First-principles data

formula & symmetry & case & method & wire-grid extinction ratio (ER) at λ = 365 nm [dB] & wire-grid polarizer transmittance at 365 nm [%] \\
\hline
RuGaAl & No. 43 & gap: own, wavelength: 365, period: 100, width: 30, height: 150 & Meep, on r²SCAN & 36.6 & 63 \\
Ba6Bi3O2 & I4/mmm & - & Meep, on r²SCAN & 16.9 & 70 \\
Ca4GeSi & No. 65 & - & Meep, on r²SCAN & 13.4 & 58 \\
SbSiSe3 & No. 14 & - & Meep, on r²SCAN with the gap of HSE06 & 40.2 & 57 \\
MnCoSi4 & C2/m & - & Meep, on r²SCAN with the gap of HSE06 & 46.7 & 60 \\
Ni4Be2Si & No. 139 & - & Meep, on r²SCAN & 20.1 & 64 \\
PaOs3B & No. 187 & - & Meep, on r²SCAN+rVV10 & 37.3 & 65 \\
Ca3Mg2Al4Si4P2 & C2/m & gap: HSE06, wavelength: 365, period: 100, width: 27, height: 150 & Meep, on r²SCAN with the gap of HSE06 & 54.4 & 66 \\
Sc4NbV3Ir8Sb8 & P-4 & gap: G0W0, wavelength: 365, period: 100, width: 30, height: 150 & Meep, on r²SCAN with the gap of G0W0 from r²SCAN & 43.8 & 61 \\
LaY2Pt3Sb3 & No. 156 & - & Meep, on r²SCAN with the gap of HSE06 & 25.7 & 65 \\
TaVN2 & P-6m2 & - & Meep, on r²SCAN & 32.0 & 64 \\
TaNb2VIr4Ge4 & No. 25 & gap: HSE06, wavelength: 365, period: 100, width: 27, height: 150 & Meep, on r²SCAN with the gap of HSE06 & 57.1 & 65 \\
Sc2SnSe4 & Pnma & - & Meep, on r²SCAN+rVV10 with the gap of HSE06 & 47.8 & 57 \\
3R-WSe2 & R3m & - & Meep, on r²SCAN with the gap of HSE06 & 39.1 & 59 \\
ScRu3B & No. 221 & - & Meep, on r²SCAN & 41.5 & 64 \\
molybdenite (molybdenum(IV) sulfide) & No. 194 & - & Meep, on r²SCAN+rVV10 with the gap of HSE06 & 49.8 & 60 \\
Ni3Pt3Rh4Ir2O18 & No. 143 & - & Meep, on r²SCAN+U with the gap of HSE06 & 27.6 & 66 \\
HgCdAs2P2 & No. 5 & - & Meep, on r²SCAN+rVV10 with the gap of HSE06 & 51.7 & 59 \\
Ta2ReAu3 & No. 129 & - & Meep, on r²SCAN & 42.9 & 62 \\
LiNi2O4 & No. 141 & - & Meep, on r²SCAN+U & 19.0 & 68 \\
MgNiPd2O6 & No. 65 & - & Meep, on r²SCAN+U with the gap of HSE06 & 28.8 & 65 \\
Ta4Ge3As5 & No. 111 & gap: HSE06, wavelength: 365, period: 100, width: 30, height: 150 & Meep, on PBEsol & 49.8 & 59 \\
rocksalt lanthanum monophosphide & No. 225 & - & Meep, on r²SCAN with the gap of HSE06 & 20.6 & 70 \\
Li8CuAg2AuSb4 & I-42m & gap: HSE06, wavelength: 365, period: 100, width: 30, height: 150 & Meep, on r²SCAN with the gap of HSE06 & 54.6 & 58 \\
Ag2PbTe2 & P-3m1 & gap: HSE06, wavelength: 365, period: 100, width: 30, height: 150 & Meep, on r²SCAN with the gap of HSE06 & 36.9 & 66 \\
Li6Cd5SnSb4 & No. 82 & gap: own, wavelength: 365, period: 100, width: 30, height: 150 & Meep, on r²SCAN+rVV10 & 50.5 & 59 \\
Li4In7AlGe4Sb4 & No. 160 & gap: HSE06, wavelength: 365, period: 100, width: 30, height: 100 & Meep, on r²SCAN+rVV10 with the gap of HSE06 & 36.1 & 70 \\
Ba2O & No. 129 & - & Meep, on r²SCAN & 0.7 & 43 \\
Mg9Ag6Sb8 & No. 216 & - & Meep, on r²SCAN with the gap of HSE06 & 50.3 & 58 \\